Computed values

| compound | symmetry | method | result |
|---|---|---|---|
| La4Ga6O15 | Ima2 | PBEsol | net magnetization 0.0 μ_B/atom |
| MgGeO3 (magnesium metagermanate) | No. 14 | Boltzmann equation in r2SCAN | wave-like tunneling fraction of the lattice thermal conductivity at 300 K calculated with r2SCAN 7.50 %; κL,max/κL,min at 300 K (r2SCAN, BTE) 1.50; smallest eigenvalue of the κL tensor at 300 K (r2SCAN-BTE) 7.01 W/mK; r2SCAN average phonon linewidth-to-frequency ratio at 300 K 1.3 %; average lattice thermal conductivity at 300 K from the Boltzmann transport equation with r2SCAN 8.29 W/mK |